At the LDA level, NbTi₃Hf₂N₆ (P3̄m1, #164) (remark: doubtful: it includes the strain energy of another functional's geometry) shows a ΔEf of -2.04 eV/atom.